First-principles data

Calculations on a Si atom (bonded to 4 I, and to Al of the surface) of intact adsorbed SiI4 on bare RuAl(110) (coverage 1.00 per nm²) with r²SCAN on r²SCAN+rVV10 geometries (remark: at best metastable, as a reacted form is lower) yield a net Bader charge of the silicon atom in the ground state of 0.69 e, a QTAIM charge of Si in the presence of the core hole, including the hole's charge of 0.08 e and a Bader electron gain ΔN of the adsorbate in response to core ionization (overestimates the transferred charge) of 0.84. Calculations on the reaction Hf(NMe2)4 → C8H23HfN4* + H* (by C-H scission; Hf(NMe2)4 = tetrakis(dimethylamido)hafnium) at a full inhibitor layer of trimethylamine (bound by NMe3 → C3H8N* + ½ H2; 3.4 per nm²) on bare tungsten(110) (1.48 nm² cell, gas at 10 Pa) with transition-state theory on optB88-vdW//r²SCAN+rVV10 (remark: not checked against measurements; an unconfirmed saddle; assumes that the H is carried off; the inhibitors move aside, over an unknown barrier; with estimated vibrations) yield a log10 of the site-normalized net reaction rate in s⁻¹ at 150 °C, with competing channels neglected of -8.6, a log10 of the site-normalized net reaction rate in s⁻¹ at 250 °C, with competing channels neglected of -8.2 and a log10 of the site-normalized net reaction rate in s⁻¹ at 350 °C, with competing channels neglected of -8.0. With r²SCAN-D4//ωB97X-D3(BJ), we obtain for RuHCl₂⁺ formation from gas-phase RuHCl₃ (e⁻ + RuHCl₃ → RuHCl₂⁺ + Cl + 2e⁻) (remark: not checked against measurements; a ground state's spin is unsure) a 0 K thermochemical threshold energy of 12.10 eV. With r²SCAN ΔSCF, we obtain for an O atom (neighbours Zn at 1.95 Å (which has 4 O), In at 2.11 Å (5 O), In at 2.16 Å (6 O), In at 2.24 Å (6 O)) in amorphous In-Ga-Zn oxide (In:Ga:Zn = 2:2:1) (defect-free, quenched sample 3) (remark: not checked against measurements; a learned potential made the glass) an O 1s core-level binding energy shift relative to the O average in the defect-free film of 0.18 eV. With DFT-HSE06, we obtain for substitutional Re on the Mo site with an adjacent H adatom in freestanding single-layer 2H-MoTe₂ (remark: the same atoms are lower as another defect; such values missed their lab check) a (0/-1) defect level above the top of the valence band of 1.28 eV, a (0/-1) defect level below the bottom of the conduction band of 0.29 eV and a (0/-1) transition level referenced to vacuum of -3.94 eV. With r²SCAN with HSE06 band edges, we obtain for a substitutional La impurity at the Al site in sapphire (Al₂O₃) (in the growth that favours it most, with chemical potentials relative to the elements of -1.62 eV for La and -0.1 eV for Al) (remark: not converged with the cell's size; not checked against measurements) a charge-state 0 formation energy (E_F at the VB maximum) of 4.97 eV and a defect formation energy at mid-gap of 4.97 eV. Calculations on an N atom (in C5H15N2Si; bonded to 2 C and Si) of reacted SiMe2(NMe2)2 (split into C5H15N2Si (on Mo) and CH3 (on Mo)) on clean (110) surface of molybdenum (coverage 0.89 per nm²) with r²SCAN on r²SCAN+rVV10 geometries (remark: other products may be lower; the hole is probably overscreened in this small cell) yield a QTAIM charge of N in the presence of the core hole, including the hole's charge of -1.31 e and a Bader electron gain ΔN of the adsorbate in response to core ionization (overestimates the transferred charge) of 0.60. Calculations on slip by 1/3[-12-10] on (10-10) in AlN (P63mc) (between atomic planes 1.79 Å apart, with 2×10²⁰ free holes per cm³) with DFT-r2SCAN (remark: not checked against measurements) yield a γ_us (normal relaxation only) of 2757 mJ/m², a fraction of the full slip at which the generalized stacking fault energy peaks, relaxed only along the normal of 0.5 and an ideal shear strength (atoms relaxed only normal to the slip plane) of 28.39 GPa.